Calculated properties

## Mn2Fe2Co2SnSi (P-4m2)
r²SCAN results
remark: doubtful: it includes the strain energy of another functional's geometry
ΔE_mix vs. P-4m2 Mn4Co2SnSi and P-4m2 Fe4Co2SnSi: 11.21 meV per atom